Computed values

## TiW in Cmmm, (010) surface plane, 11.3 Å thick film
PBEsol results
surface formation energy: 2.65 J/m2

## eta-AuSn4 in Ccce, (110) surface plane, 8.5 Å thick film
r²SCAN results
remark: doubtful: it includes the strain energy of another functional's geometry
surface formation energy: 0.38 J/m2

## orthorhombic NiSi in Pnma, (100) surface plane, 5.2 Å thick film
PET-OMat-S (machine-learned potential) results
surface formation energy: 1.96 J/m2

## HfNi2Si2 in I4/mmm, (100) surface plane, 5.6 Å thick film
PBEsol results
surface formation energy: 2.51 J/m2

## TiCrO4 in Cmmm, (010) surface, 6.5 Å film
WC results
remark: doubtful: it includes the strain energy of another functional's geometry
surface formation energy: 0.60 J/m2

## K3P in P6_3/mmc, (0001) surface plane, 5.1 Å thick film
PET-OMat-S (machine-learned potential) results
surface formation energy: 0.20 J/m2

## zincblende GaSb in F-43m, (110) surface plane, 8.6 Å thick film
LDA results
surface formation energy: 0.66 J/m2

## Ni2GeSi in Pmm2, (110) surface plane, 9.1 Å thick film
PBEsol results
remark: doubtful: it includes the strain energy of another functional's geometry
surface formation energy: 1.03 J/m2